First-principles data

wurtzite GaN in P63mc, No. 186, pair made of a substitutional Ge impurity at the Ga site and a Ga vacancy, charge +1, spin 3/2, about C1 symmetry, nucleus: Ga with 4 N at 1.93 to 1.94 Å, 1.94 Å from the atom with the most spin
functional: HSE06
remark: the ground state is unsure
⁶⁹Ga quadrupole coupling constant: 10.9 MHz
η_Q: 0.47
spin-up minus spin-down electron count in the atom's Voronoi cell: -0.003 electrons
spin-up minus spin-down s occupation in the atom's PAW sphere: -0.006 electrons
p-orbital spin population in the atom's PAW sphere: -0.011 electrons
d-projected spin magnetization within the atom's PAW sphere: 0.010 electrons